Calculated properties

BEEF-vdW predicts that TiVPtS6 (Cm) ((010) in-plane biaxial strain of -1%) has a maximum local spin moment of 1.036 μ_B, an E_strain of 1.035 meV per atom and a half-trace of the in-plane stress tensor (compression negative) of -0.679 GPa.